DFT results

At the DFT (r2SCAN) level, a nitrogen interstitial next to an yttrium-for-aluminum substitution in AlN (charge -1, atom: Y with 6 N at 2.18 to 2.83 Å, part of the defect) shows a QTAIM atomic charge of Y in the ground state of 1.93 e.

According to DFT (r2SCAN), Y migration by the vacancy mechanism in Ti2CN [I41/amd] (an ordered alloy, on Ti's site, paired with a vacancy of Ti) has a Bader charge of Y in the lowest-energy configuration of 1.80 e, an Y magnetic moment in the lowest-energy configuration of 0 Bohr magnetons, a defect relaxation volume in the ground state of 8.8 Å^3, a shortest Y–N interatomic distance in the most stable configuration of 2.21 Å and a shortest Y–C interatomic distance in the most stable configuration of 2.25 Å.

At the DFT (r2SCAN) level, yttrium diffusing by the vacancy mechanism in AlNi [#221] (on Al's site, paired with a vacancy of Al) (remark: in the lowest pair an atom of Ni has filled the Al vacancy and left its own site empty) shows a Bader charge of Y in the lowest-energy configuration of 1.51 e, an Y magnetic moment in the lowest-energy configuration of 0 Bohr magnetons, a defect relaxation volume in the ground state of 6.9 Å^3, a shortest Y–Ni interatomic distance in the most stable configuration of 2.56 Å and a shortest Y–Al interatomic distance in the most stable configuration of 2.90 Å.

According to DFT (r2SCAN), Y on Cu's site in amorphous Cu50Zr50 (mean over sites) (remark: a learned potential made the glass) has an Y Bader charge of 1.10 e, an atomic volume of Y from Bader analysis of 16.9 Å^3, a m_Y of 0 Bohr magnetons and a shortest Y–X distance (X = any atom) of 2.68 Å.